Calculated properties

With PBEsol+D3(BJ), we obtain for a neutral O monovacancy (site 2 of 6) in Bi1 Mg2 O12 Sb3 in Cmm2, No. 35 (36-atom cell, from the pure elements) (remark: doubtful: it includes the strain energy of another functional's geometry) a formation energy of 3.80 eV.